Task: estimate the r2SCAN+rVV10 result for the ligand transfer F* + Sn(CH3)4 → CH3* + SnF(CH3)3, which hands CH3 to a top Li atom (originally bonded to 5 F) on LiF(100) (1.18 nm² supercell) (remark: this method missed its lab check on barriers; a lower path may exist).
Answer: activation barrier relative to the adsorbed state 2.70 eV, energy of the transition state relative to the isolated reactants 2.32 eV, reverse reaction barrier with the products still adsorbed 0.36 eV and max_(i<j) (E_j − E_i) along the reaction path, including desorption 2.84 eV

Task: estimate the r2SCAN ΔSCF result for C on N's site next to a vacancy of N in Si2N2O (Cmc21) (charge +2, atom: N with 4 Si at 1.79 to 2.04 Å, 4.5 Å from the defect) (remark: such values missed their lab check).
Answer: N 1s core-electron binding energy shift (ΔCEBE) relative to the pristine lattice 2.21 eV, N 1s BE shift due to initial-state effects, relative to the perfect lattice 2.54 eV and ΔE_B(N 1s) due to final-state effects (vs. the pristine host) -0.33 eV

Task: estimate the RPBE//rev-vdW-DF2 result for the reaction Sc(MeCp)3* + H* → Sc(MeCp)2* + MeCpH* on Al/Sc-terminated Al3Sc(111) precovered with 6.9 H per nm² (2.03 nm² cell, MeCpH: 1-methylcyclopentadiene) (remark: the surface itself rearranges; the layer rearranges into a higher form than its reference, and a lower one may exist; the search may have missed a lower arrangement of the layer; the path may rise further; the barrier may be too low, as DFT didn't follow the whole path; only an estimate, as no saddle converged).
Answer: activation barrier from reactants adsorbed at infinite separation 1.57 eV

Task: estimate the RPBE//rev-vdW-DF2 result for the reaction AlH3(N(CH3)3)* → AlH3* + N(CH3)3* on Al-terminated RuAl(100) precovered with 2.5 Me-amd per nm² (1.61 nm² cell, Me-amd: N,N'-dimethylacetamidinate) (remark: only an estimate, as no saddle converged; the clean surface's cell may differ in width; the top lies below the separated reactants or products).
Answer: transition-state energy relative to that on the clean surface, both referenced to the gas phase 0.74 eV

Q: What does rev-vdW-DF2 give for an ordered monolayer of the thiol C10H5F17S (R-SH → RS* + H*, R = 1H,1H,2H,2H-perfluorodecyl, H* on a surface anion) on clean monoclinic ZrO₂(001) (coverage 2.48 molecules nm⁻², 2 per surface cell) (remark: includes a rearrangement of the surface)?
A: The number of gauche defects in the tails is 0 per cell, the mean count of surface attachment bonds is 1.5 per molecule and the average S–Zr bond length (molecule–surface) is 2.66 Å.

Task: estimate the DD-RSH-CAM result for Zn on the Al site (Zn_Al) in ordered Ga₀.₂₅Al₀.₇₅P (P-43m) (atomically ordered alloy).
Answer: d_NN(Zn–P) at q = 0 2.36 Å, off-center displacement of Zn (charge state 0) 0.12 Å, d_NN(Zn–P) at q = -1 2.39 Å and off-center displacement of Zn (charge state -1) 0.00 Å

Q: What does r2SCAN+rVV10 give for the band of the Si-O stretch of OH bonded to Si (mixed with the bend of OH bonded to Si; motion of the slab's own bonds; one mode per cell) at the reacting site after the step O-H* + (O)2MoCl3* → (O)3MoCl2* + HCl (earlier: MoCl5 binds at O-H and loses Cl as HCl, then the grafted group loses Cl as HCl to another O-H) on OH-terminated amorphous SiO₂ (4.1 OH nm⁻²) (1.5 nm² surface cell) (remark: one small patch, and a learned potential made the glass; the product may have lower forms)?
A: The average bond length for the stretching mode is 1.611 Å, the bond-parallel Cartesian force constant k_∥ between the two bonded atoms is 29.5 eV/Å² and the participation of the named motion in the band is 35 %.

Q: What does r2SCAN+rVV10//rev-vdW-DF2 give for Ir(MeCp)(cod) adsorbed on Ir(211) precovered with 7.7 CO per nm² (1.82 nm² cell, cod: 1,5-cyclooctadiene) (remark: the same calculation in rev-vdW-DF2 missed its lab check on clean surfaces)?
A: The adsorption energy ΔE_ads (exothermic negative) is -1.85 eV.

Task: estimate the PBEsol on rescaled r2SCAN geometries result for a free-standing 1.17 nm thick (10-10) film of Ru (P63/mmc) (10 atomic layers, both faces Ru-terminated and cut 0.78 Å above the next layer, with 8.7 F atoms/nm² adsorbed in an ordered layer on the top face, 300 K, current along [0001]) (remark: not checked against measurements; functionals differ widely on its moments).
Answer: ballistic conductance per width G/W at -0.2 eV relative to the Fermi level 13.7 G₀/nm, ballistic conductance per width G/W at -0.1 eV relative to the Fermi level 13.6 G₀/nm, ballistic conductance per width G/W at +0.1 eV relative to the Fermi level 14.3 G₀/nm and ballistic conductance per width G/W at +0.2 eV relative to the Fermi level 15.9 G₀/nm

Task: estimate the RPBE-D3(0) on r2SCAN+rVV10 geometries result for one Ne atom on free-standing monolayer 1H-MoS2 with a vacancy of one Mo and three of its S neighbours (cut from the upper face) (at the transition state for permeation) (remark: the defect has reconstructed, with an atom moved to another site).
Answer: largest counter-aligned local moment, magnitude within its PAW sphere 0.36 μ_B and largest local magnetic moment (magnitude, within the PAW sphere) 0.37 μ_B

Task: estimate the r²SCAN result for the interstitial-substitutional C-Cl pair (Cl on the Mo site) in molybdenum (Im-3m) (supercell of 108 sites, d_pair = 2.39 Å, no host neighbors in common, CN(C–Mo) = 5).
Answer: offset Δr(Cl) from the lattice site 0.97 Å

Q: What does HSE give for the Mg-Zn pair (Mg_Al–Zn_Al) in aluminum nitride (lowest formation energy configuration for each q) (remark: the spin is unsure; not checked against measurements)?
A: The lowest principal value of the force dipole tensor at defect charge q = +1, Fermi level at the top of the valence band (positive when it dilates the crystal) is 9.9 eV, the middle eigenvalue of the elastic dipole tensor, charge state +1, E_F at the valence band maximum (positive for lattice expansion) is 13.1 eV and the maximum principal elastic dipole, charge +1, E_F − E_VBM = 0 (positive for expansion) is 15.0 eV.

Task: estimate the r²SCAN result for an O atom (bonded to 1 Ga and 2 Zn at 1.82 to 1.97 Å) in amorphous GaZnO_x (Ga/Zn = 1/2) (quenched structure 6, no defects) (remark: such values missed their lab check; a learned potential made the glass).
Answer: nuclear quadrupole coupling constant C_Q of ¹⁷O 3.79 MHz and η_Q 0.86

Task: estimate the GGA-PBEsol result for a perovskite-type BaTiO₃/CaTiO₃ superlattice with (111) interfaces (alternating 1 and 1 cation layers, stress-free, SG R3 (No. 146), pseudocubic a ≤ b ≤ c) (remark: not checked against measurements; the cell is polar, so this may be a frozen ferroelectric's response).
Answer: ionic polarization P_ion (nominal charges) 32.6 μC cm⁻²

Q: What does HSE give for Ce on the Zr site (Ce_Zr) in ordered Hf₀.₅Zr₀.₅O₂ (P-1) (atomically ordered alloy) (remark: this charge state isn't settled)?
A: The d_NN(Ce–O) at q = +2 is 2.11 Å and the off-center displacement of Ce (charge state +2) is 0.21 Å.

Q: What does ωB97X-D3(BJ) give for the reactant complex of the gas-phase protolysis Cu(acac)2 + (CH3)3CNH2 → Cu((CH3)3CNH)(acac) + Hacac (doublet; Hacac: acetylacetone (enol), acac: acetylacetonate)?
A: The r(H–O) for the bond made in the reaction is 2.88 Å and the Mayer bond order of the H–O bond formed in the reaction is 0.00.